Calculated properties

O-vacancy defect in amorphous InGaZnO4, 168-atom sample no. 4, Fermi level at the conduction band minimum, against ½O2
functional: HSE06 (relaxed in HSE06)
remark: a learned potential made the glass; not checked against measurements
formation plus migration energy for long-range diffusion, from the lowest-energy site, charge state +2: 3.85 eV